compound, space group, system, functional, minimum static SCPH frequency in the supercell at room temperature with a machine-learning interatomic potential [1/cm], "static ω of the softest cell-doubling phonon (T = 300 K, SCPH, ML potential) [1/cm]", static SCPH frequency of the lowest zone-center optical mode (when polar) at room temperature using an MLIP [1/cm], "anharmonicity metric σ_A (MLFF-based SCPH, T = 300 K)", SCPH phonon free energy at room temperature using a machine learning interatomic potential [meV/atom], SCPH stabilisation temperature with a machine-learned force field [K]
Cs2NaBi, F-43m, temperature: 300, "PET-OMAD, anharmonic (SCPH) (on a structure that the potential relaxed and DFT didn't)", 13, 19, 47, 0.34, -100.2, 0.0
Na2AuBi, "Cmcm, #63", temperature: 300, "PET-OMAD, anharmonic (SCPH) (on a structure that the potential relaxed and DFT didn't)", 14, 22, 40, 0.32, -68.4, 0.0